DFT results

We ran r2SCAN meta-GGA on one additional F atom incorporated in an amorphous Ta₅₀C₂₅N₂₅ matrix (average over simulation cells) (remark: not checked against measurements; an unconverged hop may be higher; a learned potential made the glass) and found that its ΔZPE of the permeation activation energy, from gas-phase F₂ is 0.03 eV. We ran r2SCAN meta-GGA on one additional Ar atom incorporated in an amorphous Ta₄N₅ matrix (average over simulation cells) (remark: not checked against measurements; a cell of the glass isn't fully settled; the settled glass's own saddles weren't calculated, which makes the barrier unsure; leaves out a cell with no converged saddle; a learned potential made the glass) and found that its zero-point correction to the activation energy of permeation (from Ar gas) is 0.04 eV.